At the TPSS level, RbK3H4 (Pm-3m, no. 221) shows a harmonic average of the effective mass of holes over crystal directions of 1.145 mₑ.